Computed values

HSE gives bismuth scandium sulfide (BiSc3S6) [P2_1/m] an electronic permittivity of 8.43, a refractive index of 2.90, a birefringence of 0.157, a reflectance below the gap of 0.238 and an electronic polarisability of 35.7 Å³ per formula unit. r²SCAN gives alpha-magnesium sesquicarbide an electronic permittivity of 5.15, an ionic permittivity of 5.01, a refractive index of 2.27, a birefringence of 0.745, a reflectance below the gap of 0.151 and an electronic polarisability of 8.68 Å³ per formula unit. r²SCAN gives MgCdS2 [R3m] an electronic permittivity of 4.53, an ionic permittivity of 2.95, a refractive index of 2.13, a birefringence of 0.009, a reflectance below the gap of 0.130 and an electronic polarisability of 12.4 Å³ per formula unit. r²SCAN and r²SCAN+rVV10 predicts that digallium pentatelluride [Cmc2_1] has an electronic permittivity of 13.0, an ionic permittivity of 24.6, a refractive index of 3.60, a birefringence of 1.052, a reflectance below the gap of 0.320 and an electronic polarisability of 43.3 Å³ per formula unit.